Calculated properties

r²SCAN predicts that LaPdPb (P-62m, #189) has a magnetic moment of 0.00 μB/atom.

r²SCAN predicts that BaIn2W2O8 (R-3m, #166) has a magnetic moment of 0.00 μB/atom.

r²SCAN gives LiSc2Be8P8 (C2/m) a magnetic moment of 0.00 μB/atom.

r²SCAN predicts that rhombohedral samarium oxyfluoride (remark: 4f moments left out) has a magnetic moment of 0.00 μB/atom.